Calculated properties

Formula, Space group, System, Theory, Result, expt.
MnGaSbO5, Pbam, -, r²SCAN+U, largest atomic moment 2.56 μB; magnetisation 0.00 T; lead of parallel spins over the best other order -6 meV per magnetic atom, -
Hf2Mo2C3, C2/m, (31-1) surface, DFT-r2SCAN, work function 3.77 eV, -
GaAs (gallium monoarsenide), I4/mmm, -, DFT-r2SCAN, bulk modulus 59 GPa, "GaAs (cubic, F-43m): bulk modulus 75 GPa"
PbSc2Se4, Pnma, -, G0W0 with spin-orbit coupling, calculated band gap 2.13 eV, -
LaCu3, Cmcm, -, DFT-r2SCAN, formation energy -0.14 eV per atom, -
Ti2NbBi(001) slab, P42/mmc, -, DFT (LDA), surface energy 1.66 J/m², -
Cd2TeS, R3m, -, HSE06+D3, net magnetic moment 0.00 μB per atom, -
Nb3W, Fm-3m, -, "Ziman's formula (on r²SCAN's electron-phonon coupling, with PBEsol's spin-orbit correction)", "rise of the phonon-limited resistivity with temperature at 300 K in r2SCAN, with any correction for spin-orbit coupling 0.364 % per K", -
Ag2MgSiTe4, I-4, -, r²SCAN+rVV10, lattice thermal conductivity along a at 300 K by the Boltzmann equation in r2SCAN 0.93 W/(m K); lattice thermal conductivity along b at 300 K by the Boltzmann equation in r2SCAN 0.93 W/(m K); lattice thermal conductivity along c at 300 K by the Boltzmann equation in r2SCAN 0.83 W/(m K); free path beyond which half of the heat is carried at 300 K by the Boltzmann equation in r2SCAN 37.3 nm; mean lattice thermal conductivity with one isotope of each element at 300 K by the Boltzmann equation in r2SCAN 0.91 W/(m K); share of the heat-carrying phonons' scattering that is by four-phonon collisions at 300 K by the Boltzmann equation in r2SCAN 27.3 %, -
ZnSnSb2, I-42d, -, r²SCAN+rVV10, shear modulus 27 GPa; Young's modulus 69 GPa, -
In2S3, R-3c, -, r²SCAN+rVV10, net magnetic moment 0.00 μB per atom, -
Hf4BN3, R-3m, -, DFT-r2SCAN, density 13.05 g/cm³; energy above competing phases 74 meV/atom; cohesive energy 7.34 eV/atom; states at Fermi level 0.22 per eV per atom, -
Zr5Cu6, Cmmm, -, DFT-r2SCAN, density 7.50 g/cm³; energy above competing phases 53 meV/atom; cohesive energy 4.83 eV/atom; states at Fermi level 0.81 per eV per atom, -
InAlTe3, Cc, -, DFT-r2SCAN, static dielectric constant 11.4, -
MgZrO3 (magnesium zirconium trioxide), R-3, -, DD-r²SCANH with spin-orbit coupling, calculated band gap 7.44 eV, -
Sc5S7(001) slab, C2/m, -, DFT-r2SCAN, surface energy 0.54 J/m², -
Li3Nb7O19, P63/m, -, r²SCANh, calculated band gap 3.44 eV, -
LuVO3 perovskite, -, "double counting: following, kelvin: 600", "r²SCAN+DMFT at 600 K, paramagnetic", paramagnet's gap by DMFT 1.3 eV; paramagnet's largest lasting local moment along one axis by DMFT 1.92 μB; largest instantaneous local moment along one axis by DMFT 2.12 μB, -
thiospinel ZnCo2S4(331) slab, -, NM calculation, DFT-r2SCAN, surface energy 1.19 J/m², -
CuInSnS4 thiospinel, Imma, -, r²SCAN+rVV10, lattice thermal conductivity along a at 300 K by the Boltzmann equation in r2SCAN 5.43 W/(m K); lattice thermal conductivity along b at 300 K by the Boltzmann equation in r2SCAN 4.28 W/(m K); lattice thermal conductivity along c at 300 K by the Boltzmann equation in r2SCAN 5.17 W/(m K); free path beyond which half of the heat is carried at 300 K by the Boltzmann equation in r2SCAN 97.7 nm; mean lattice thermal conductivity with one isotope of each element at 300 K by the Boltzmann equation in r2SCAN 4.99 W/(m K); share of the heat-carrying phonons' scattering that is by four-phonon collisions in r2SCAN with dispersion forces at 300 K 10.7 %, -
Na4Ca2MgGe2N6, C2/m, -, DFT-r2SCAN, net magnetic moment 0.00 μB per atom, -
Sr2Pd3Bi5(061) slab, Cmc21, -, r²SCAN+rVV10, surface energy 0.70 J/m², -
BiOS, Cmce, -, r²SCAN+rVV10, volume 18.1 Å³ per atom, -
Ca2CdN2, I4/mmm, -, DFT-HSE06, calculated band gap 0.87 eV, -